optB88-vdW//r2SCAN+rVV10 run on clean TiN(100), reaction [CHO2]* + Mo(CO)6 → [CHO2]Mo(CO)5* + CO at a full inhibitor layer of HCOOH (bound by HCOOH → CHO2* + ½ H2; 5.6 per nm²), surface cell area 1.78 nm² (remark: not checked against measurements; from a constrained structure, not a true saddle) finished: ΔE‡ relative to the separated reactants = 1.37 eV
ωB97M-V//r2SCAN+rVV10 run on a-Si3N4 with 4.3 NH2/nm² and 4.3 NH/nm², reaction N-H* + HfCl4 → N-HfCl3* + HCl at a full inhibitor layer of phenol (bound by phenol → C6H5O* + H*; 1.7 per nm²), surface cell area 1.16 nm² (remark: not checked against measurements; its edge-sharing tetrahedra may be unusually reactive; one patch of a glass that a learned potential made; the slab has a lower form) finished: ΔE‡ relative to the separated reactants = -1.54 eV, Ea from the adsorbed state = 0.56 eV, ΔETS = ETS(with inhibitor) − ETS(without inhibitor), best site on each surface = -0.21 eV, energy change of reaction from isolated reactants to adsorbed products = -2.16 eV, net reaction energy with reactants and products at infinite separation = -1.17 eV
rev-vdW-DF2//r2SCAN+rVV10 run on pristine W(110), reaction Ta(NtBu)(NMe2)3 → C10H26N4Ta* + H* (by C-H scission; Ta(NtBu)(NMe2)3 = (tert-butylimido)tris(dimethylamido)tantalum) at a full inhibitor layer of butanethiol (bound by BuSH → C4H9S* + ½ H2; 6.1 per nm²), less one molecule per cell,, surface cell area 1.48 nm² (remark: not checked against measurements; from a constrained structure, not a true saddle; the reference layer relaxed to a lower form) finished: ΔE‡ relative to the separated reactants = 2.74 eV, Ea from the adsorbed state = 3.37 eV, ΔETS = ETS(with inhibitor) − ETS(without inhibitor), best site on each surface = 6.12 eV
r2SCAN+rVV10 run on bare cubic-phase TaN(100) with a distortion, reaction [C4H12NSi]* + Hf(NMe2)4 → NMe2* + [C4H12NSi]Hf(NMe2)3* (Hf(NMe2)4 = tetrakis(dimethylamido)hafnium) at a full inhibitor layer of bis(dimethylamino)dimethylsilane (bound by SiMe2(NMe2)2 → SiC4H12N* + C2H6N*; 1.3 per nm²), surface cell area 1.54 nm² (remark: not checked against measurements; from a constrained structure, not a true saddle; its electronic state is in doubt; the ideal slab's distortion is peculiar to this cell) finished: ΔE‡ relative to the separated reactants = 2.34 eV, Ea from the adsorbed state = 3.22 eV
rev-vdW-DF2//r2SCAN+rVV10 run on pristine Ru(0001), reaction Ru(EtCp)2 → C14H17Ru* + H* (by C-H scission; Ru(EtCp)2 = bis(ethylcyclopentadienyl)ruthenium) at a full inhibitor layer of (dimethylamino)dimethyl(octyl)silane (bound by SiMe2(nOct)(NMe2) → SiC12H28N* + ½ H2; 1.9 per nm²), surface cell area 1.57 nm² (remark: not checked against measurements) finished: ΔE‡ relative to the separated reactants = 0.50 eV, Ea from the adsorbed state = 1.35 eV, ΔETS = ETS(with inhibitor) − ETS(without inhibitor), best site on each surface = 2.34 eV, energy change of reaction from isolated reactants to adsorbed products = -0.20 eV
r2SCAN+rVV10 run on pristine Co(0001), reaction Ru(EtCp)2 → C14H17Ru* + H* (by C-H scission; Ru(EtCp)2 = bis(ethylcyclopentadienyl)ruthenium) at a full inhibitor layer of trimethoxy(propyl)silane (bound by Si(nPr)(OMe)3 → SiC6H15O3* + ½ H2; 1.4 per nm²), surface cell area 1.47 nm² (remark: not checked against measurements; an unconfirmed saddle; the inhibitors move aside, over an unknown barrier) finished: ΔE‡ relative to the separated reactants = 0.08 eV, Ea from the adsorbed state = 1.01 eV, ΔETS = ETS(with inhibitor) − ETS(without inhibitor), best site on each surface = 0.69 eV
optB88-vdW//r2SCAN+rVV10 run on a-SiO2 (4.1 OH/nm²), reaction Mo(CO)6 → Mo(CO)5* + CO at a full inhibitor layer of octylphosphonic acid (bound by OctPO3H2 + OH* → PC8H18O3* + H2O; 4.1 per nm²), surface cell area 1.45 nm² (remark: not checked against measurements; from a constrained structure, not a true saddle; one patch of a glass that a learned potential made; the slab has a lower form) finished: ΔE‡ relative to the separated reactants = 5.56 eV, Ea from the adsorbed state = 6.25 eV, ΔETS = ETS(with inhibitor) − ETS(without inhibitor), best site on each surface = 5.42 eV
HSE06-D3(BJ)//r2SCAN+rVV10 with a ωB97M-V cluster correction run on Si(100) (2×1) reconstructed surface with every dimer atom capped by one H, reaction Si-H* + Ru(dmpd)2 → Si-Ru(dmpd)* + Hdmpd (with further changes of bonds; Ru(dmpd)2 = bis(2,4-dimethylpentadienyl)ruthenium), surface cell area 1.18 nm² (remark: r2SCAN+rVV10 missed its lab check on barriers; a lower path may exist; crowded by its periodic images; the saddle may be that of another motion) finished: ΔE‡ relative to the separated reactants = 1.01 eV
optB88-vdW//r2SCAN+rVV10 run on a-Al2O3 (7.2 OH/nm²), reaction O-H* + GaCl3 → O-GaCl2* + HCl at a full inhibitor layer of aniline (bound by aniline + OH* → C6H6N* + H2O; 4.5 per nm²), surface cell area 1.11 nm² (remark: not checked against measurements; one patch of a glass that a learned potential made; the slab has a lower form; the top may be a constrained point on the way into the layer) finished: ΔE‡ relative to the separated reactants = 0.93 eV, ΔETS = ETS(with inhibitor) − ETS(without inhibitor), best site on each surface = 1.73 eV
optB88-vdW//r2SCAN+rVV10 run on pristine Cu(111), reaction [C4H7O2]* + Hf(NMe2)4 → NMe2* + [C4H7O2]Hf(NMe2)3* (Hf(NMe2)4 = tetrakis(dimethylamido)hafnium) at a full inhibitor layer of butanoic acid (bound by nPrCOOH → C4H7O2* + ½ H2; 6.1 per nm²), less one molecule per cell,, surface cell area 1.48 nm² (remark: not checked against measurements) finished: ΔE‡ relative to the separated reactants = 1.72 eV, Ea from the adsorbed state = 2.52 eV
optB88-vdW//r2SCAN+rVV10 run on clean NiAl(110), reaction [C4H9S]* + MoCl5 → Cl* + [C4H9S]MoCl4 at a full inhibitor layer of butanethiol (bound by BuSH → C4H9S* + ½ H2; 6.5 per nm²), less one molecule per cell,, surface cell area 0.92 nm² (remark: not checked against measurements; a lower path may exist; from a constrained structure, not a true saddle; the reference layer relaxed to a lower form; the top may be a constrained point on the way into the layer) finished: ΔE‡ relative to the separated reactants = -0.12 eV
r2SCAN+rVV10 run on amorphous HfO2 with no terminating surface groups, reaction [C6H5N]H* + Hf(NMe2)4 → [C6H5N]Hf(NMe2)3* + HNMe2 (Hf(NMe2)4 = tetrakis(dimethylamido)hafnium) at a full inhibitor layer of aniline (bound by aniline → C6H6N* + H*; 1.7 per nm²), surface cell area 1.19 nm² (remark: not checked against measurements; one patch of a glass that a learned potential made) finished: ΔE‡ relative to the separated reactants = 0.23 eV, Ea from the adsorbed state = 2.03 eV, energy change of reaction from isolated reactants to adsorbed products = -0.64 eV, net reaction energy with reactants and products at infinite separation = -0.34 eV